First-principles data

B1 KI(100) on top of orthorhombic Ag2SO4(111) by r2SCAN+rVV10 -> ideal work of separation 0.64 J m-2, shortest interatomic distance across the interface 2.68 Å, interfacial dipole shift -0.41 eV
a-InPrO3/GaN gate stack by r²SCAN (remark: a learned potential made the glass) -> gate insulator density ρ_ins 6.467 g/cm^3, ε∞ of the gate dielectric 4.159
cubic Laves phase ScNi2(111) on top of tetragonal LaCuOSe(101) by r2SCAN+rVV10 (remark: this method failed a lab check: work of separation) -> ideal work of separation 2.34 J m-2
cubic C(111) on top of α-BiTaO4(110) by r2SCAN+rVV10 -> shortest interatomic distance across the interface 1.40 Å
Si(001) contacted by Ru2Si, with interfacial Be by r²SCAN -> specific interface energy γi -0.20 J m-2
orthorhombic KAuO2(001) on top of C-type Gd2O3(110) by r2SCAN+rVV10 -> ideal work of separation 0.47 J m-2, shortest interatomic distance across the interface 2.36 Å, interfacial dipole shift -2.42 eV
amorphous SiO2/predominantly crystalline HfO2 with an oxide layer of 75% tungsten and 25% sodium by r2SCAN with HSE06's opening (remark: a learned potential made the glass) -> theoretical slab band gap 3.732 eV
orthorhombic SrCaSi(100)/cubic BP(110) interface by r2SCAN+rVV10 with HSE06 band edges -> valence-band offset (SrCaSi minus BP) 1.14 eV, conduction-band offset (SrCaSi minus BP) 0.04 eV
tetragonal CdSnAs2(100)/chalcopyrite MgGeAs2(001) interface by r2SCAN+rVV10 with HSE06 band edges (remark: not checked against measurements) -> valence-band offset (CdSnAs2 minus MgGeAs2) 0.26 eV, conduction-band offset (CdSnAs2 minus MgGeAs2) -1.06 eV
bilayer GaSiTe by r2SCAN+rVV10 -> normal stiffness per unit area 37.4 GPa/nm, interlayer sliding stiffness 13.0 GPa/nm, interlayer distance between facing atomic planes 3.545 Å
Hf(0001) on NaCl(110) (rock salt structure) by r2SCAN+rVV10 -> vertical distance across the interface 2.28 Å
substitutional Bi on the Si site at the NiSi(100)/Si(111) interface, impurity sheet density 1.3×10¹⁴ cm⁻² by HSE06 (remark: an idealized interface; the same calculation in r2SCAN failed its lab check) -> electron Schottky barrier height 0.44 eV, p-type SBH 0.71 eV